Computed values

At the DFT-r2SCAN level, monoclinic chromium cobalt phosphide (CrCo3P4) in Pm, no. 6 shows an unscreened plasma frequency of 1.59 eV, an rms band velocity at the Fermi level of 2.00 ×10⁵ m/s, a ρλ of 43.6 ×10⁻¹⁶ Ω m², a minimum plasma frequency of 0.98 eV, a maximum plasma frequency of 2.20 eV and a figure of merit ρλ along the optimal transport axis of 24.6 ×10⁻¹⁶ Ω m².
According to DFT-r2SCAN, tetragonal Ca2Pt4ZnGa3 intermetallic in P-4m2, no. 115 has an unscreened plasma frequency of 4.29 eV, an rms band velocity at the Fermi level of 6.08 ×10⁵ m/s, a ρλ of 17.0 ×10⁻¹⁶ Ω m², a minimum plasma frequency of 4.06 eV, a maximum plasma frequency of 4.39 eV and a figure of merit ρλ along the optimal transport axis of 15.4 ×10⁻¹⁶ Ω m².
At the DFT-r2SCAN level, tetragonal Ni6GaSn intermetallic in P4/mmm, no. 123 shows an unscreened plasma frequency of 2.30 eV, an rms band velocity at the Fermi level of 2.49 ×10⁵ m/s, a ρλ of 26.0 ×10⁻¹⁶ Ω m², a minimum plasma frequency of 1.97 eV, a maximum plasma frequency of 2.45 eV and a figure of merit ρλ along the optimal transport axis of 21.9 ×10⁻¹⁶ Ω m².
At the DFT-r2SCAN level, rhombohedral copper chromium tin sulfide (Cu2Cr3SnS8) in R-3m, no. 166 shows an unscreened plasma frequency of 1.32 eV, an rms band velocity at the Fermi level of 1.73 ×10⁵ m/s, a ρλ of 51.6 ×10⁻¹⁶ Ω m², a minimum plasma frequency of 0.84 eV, a maximum plasma frequency of 1.51 eV and a figure of merit ρλ along the optimal transport axis of 39.2 ×10⁻¹⁶ Ω m².
At the r2SCAN+rVV10 level, monoclinic Sr3Mg2Bi4 intermetallic in C2/m, no. 12 shows an unscreened plasma frequency of 2.35 eV, an rms band velocity at the Fermi level of 3.37 ×10⁵ m/s, a ρλ of 33.1 ×10⁻¹⁶ Ω m², a minimum plasma frequency of 0.95 eV, a maximum plasma frequency of 2.89 eV and a figure of merit ρλ along the optimal transport axis of 21.6 ×10⁻¹⁶ Ω m².
At the DFT-r2SCAN level, monoclinic nickel rhodium silicide (Ni2RhSi2) in C2/m, no. 12 shows an unscreened plasma frequency of 3.10 eV, an rms band velocity at the Fermi level of 3.29 ×10⁵ m/s, a ρλ of 19.1 ×10⁻¹⁶ Ω m², a minimum plasma frequency of 2.05 eV, a maximum plasma frequency of 3.93 eV and a figure of merit ρλ along the optimal transport axis of 12.7 ×10⁻¹⁶ Ω m².
According to DFT-r2SCAN, trigonal Sc2Rh3Sn intermetallic in P-3m1, no. 164 has an unscreened plasma frequency of 3.78 eV, an rms band velocity at the Fermi level of 3.58 ×10⁵ m/s, a ρλ of 14.6 ×10⁻¹⁶ Ω m², a minimum plasma frequency of 3.60 eV, a maximum plasma frequency of 4.11 eV and a figure of merit ρλ along the optimal transport axis of 11.7 ×10⁻¹⁶ Ω m².
At the DFT-r2SCAN level, Hf4Ru5Al in P4/mmm shows an unscreened plasma frequency of 4.19 eV, an rms band velocity at the Fermi level of 7.50 ×10⁵ m/s, a ρλ of 22.1 ×10⁻¹⁶ Ω m², a minimum plasma frequency of 3.23 eV, a maximum plasma frequency of 4.59 eV and a figure of merit ρλ along the optimal transport axis of 18.8 ×10⁻¹⁶ Ω m².